First-principles data

formula, symmetry, theory, result
CdBiTlCl6, P-31c, r2SCAN+rVV10, density of states effective mass for electrons 3.7 m0; 300 K effective density of conduction-band states NC 1.8e+20 cm^-3; energy distance from the lowest conduction band to the next 0.00 eV; valence-band hole effective mass 1.4 m0; mdh* 1.3 m0; NV (300 K) 3.7e+19 cm^-3
VMn4Al3, P4/mmm, r²SCAN, logarithmic derivative of the magnetic moment with respect to volume 1.02; bulk modulus B 91.7 GPa